With DFT-HSE06, we obtain for Ba4Sb2O (P21/m) a calculated lowest direct bandgap of 1.49 eV, a calculated Eg (with SOC) of 1.28 eV and a calculated minimum vertical band gap in the presence of SOC of 1.34 eV.
Calculations on EuB2S4 (P21/c) with DFT-HSE06 yield a calculated lowest direct bandgap of 2.97 eV.